Computed values

At the MVS level, Fr2CuCl5 (space group #123) shows a density of states within about 0.2 eV of the Fermi level of 0.394 states/eV per atom, a spin polarisation near the Fermi level of 60.62 % and a largest spin moment on one atom of 0.507 μB. According to WC, LaNiCuSi2 (space group #119) has a density of states within about 0.2 eV of the Fermi level of 0.447 states/eV per atom. At the HSE12s+SOC level, LaPdGeO (space group P4/nmm) shows a density of states within about 0.2 eV of the Fermi level of 0.210 states/eV per atom. At the LDA level, In2SnGeAs2 (space group #1) shows a density of states within about 0.2 eV of the Fermi level of 0.223 states/eV per atom. According to PBEsol+SOC, Ni7Ge (space group #225) has a density of states within about 0.2 eV of the Fermi level of 1.345 states/eV per atom, a largest spin moment on one atom of 0.527 μB and a largest orbital moment on one atom, in size of 0.054 μB. At the LDA level, WRh (space group Pmma) shows a density of states within about 0.2 eV of the Fermi level of 0.741 states/eV per atom and a mean Fermi velocity of 5.014 10⁵ m/s. According to HSE06, Sr2RhGa (space group #160) has a density of states within about 0.2 eV of the Fermi level of 0.549 states/eV per atom. According to HSE06, WRu3Al2 (space group #123) (+2% biaxial strain parallel to (100)) has a density of states within about 0.2 eV of the Fermi level of 0.299 states/eV per atom and a mean in-plane stress, positive in tension of 7.303 GPa. At the OFR2 level, CaAg2Ge2 (space group I4/mmm) shows a density of states within about 0.2 eV of the Fermi level of 0.291 states/eV per atom. At the LDA (VWN) level, LuScAsTe (space group R3m) shows a density of states within about 0.2 eV of the Fermi level of 0.510 states/eV per atom and a mean Fermi velocity of 3.726 10⁵ m/s. According to PBEsol, Co7Ga (space group Fm-3m) has a density of states within about 0.2 eV of the Fermi level of 1.440 states/eV per atom, a spin polarisation near the Fermi level of -68.95 %, a shear modulus (Hill average) of 84.99 GPa, a Young's modulus (Hill average) of 226.2 GPa, an elastic constant C11 of 285.4 GPa and an elastic constant C12 of 190.6 GPa. According to optB88-vdW, CsAgAsCl6 (space group #5) (remark: doubtful: the average over energy may be far from the value at the Fermi level itself, and can even change the other way) has a density of states within about 0.2 eV of the Fermi level of 0.555 states/eV per atom.